DFT results

Q: What does DFT-r2SCAN give for Pd₂Al (space group Cmc2₁, orthorhombic) (same cell size and shape as Au₂Al)?
A: The mean distance to the nearest neighbour is 2.600 Å and the mean distance from the Pd site to its first shell of neighbours is 2.824 Å.

Task: estimate the DFT-PBEsol result for KNaS (space group P6₃/mmc, hexagonal).
Answer: volume 24.8 Å³/atom